A dilute V solute in Hf3Al3C5 in P63/mmc was studied in r²SCAN (remark: it replaces Hf; with a chemical potential of -2.23 eV for the replaced atom), where its heat of solution with respect to the pure elemental solute equals -0.17 eV. Within r²SCAN, an isolated P impurity in tetragonal Mo₅Si₃ in I4/mcm, No. 140 (remark: it replaces Si; with a chemical potential of -0.75 eV for the replaced atom) is found to have a heat of solution with respect to the pure elemental solute of -0.71 eV. Within r2SCAN+rVV10, an isolated Cu impurity in hexagonal Sb₂Te in P-3m1, No. 164 (remark: it replaces Sb; with a chemical potential of 0.0 eV for the replaced atom) is found to have a heat of solution with respect to the pure elemental solute of 0.07 eV. An isolated Ca impurity in SrAu₂Si₂ in I4/mmm, No. 139 was studied in r²SCAN (remark: it replaces Sr; with a chemical potential of -1.89 eV for the replaced atom), where its heat of solution with respect to the pure elemental solute equals -1.79 eV. An isolated Rh impurity in Eu₂Mn₅Al₁₂ in R-3m, No. 166 was studied in r²SCAN (remark: it replaces Mn; with a chemical potential of -0.49 eV for the replaced atom), where its heat of solution with respect to the pure elemental solute equals -2.36 eV. An isolated Zn impurity in Cu₇Ag in Fm-3m, No. 225 was studied in r²SCAN (remark: it replaces Ag; with a chemical potential of 0.0 eV for the replaced atom), where its heat of solution with respect to the pure elemental solute equals -0.83 eV. Within r²SCAN, a dilute Nb solute in Ca5Ir3O12 in P-62m (remark: it replaces Ir; with a chemical potential of -1.1 eV for the replaced atom) is found to have a heat of solution with respect to the pure elemental solute of -7.94 eV. A dilute Rh solute in α-SnO in P4/nmm was studied in r2SCAN+rVV10 (remark: it replaces Sn; with a chemical potential of 0.0 eV for the replaced atom), where its heat of solution with respect to the pure elemental solute equals 2.92 eV. An isolated P impurity in LaAlGe in I4₁md, No. 109 was studied in r²SCAN (remark: it replaces Ge; with a chemical potential of -1.18 eV for the replaced atom), where its heat of solution with respect to the pure elemental solute equals -1.47 eV. An isolated Cu impurity in V₂B₃ in Cmcm, No. 63 was studied in r²SCAN (remark: it replaces V; with a chemical potential of -1.53 eV for the replaced atom), where its heat of solution with respect to the pure elemental solute equals 1.53 eV. Within r²SCAN, a dilute tantalum substitutional on hafnium in AlB2-type HfB₂ (remark: with a chemical potential of -3.21 eV for the replaced atom) is found to have a heat of solution with respect to the pure elemental solute of -2.19 eV. Within r²SCAN, an isolated Si impurity in theta-CuAl₂ in I4/mcm, No. 140 (remark: it replaces Cu; with a chemical potential of -0.48 eV for the replaced atom) is found to have a heat of solution with respect to the pure elemental solute of 0.47 eV.